PdSe [F-43m]
functional: r2SCAN meta-GGA
remark: doubtful: it includes the strain energy of another functional's geometry
energy relative to the P42/m structure: 279.5 meV/atom